First-principles data

Q: What does r2SCAN+rVV10 give for the etch step (*Ge)GeH3 + HF(g) → *GeH + GeH3F(g) (HF breaking the last Ge-Ge back bond) on Ge(111):H (1 H per top Ge) (1.25 nm² supercell)?
A: The Ge-F distance at the transition state (a bond that the reaction forms) is 2.08 Å, the Ge-H distance at the transition state (a bond that the reaction forms) is 1.93 Å, the fluorine–hydrogen separation in the transition state for the bond that breaks is 1.08 Å, the TS bond distance of the Ge–Ge bond cleaved in the reaction is 2.99 Å and the ν_imag(TS) (lower bound) is 513 cm⁻¹.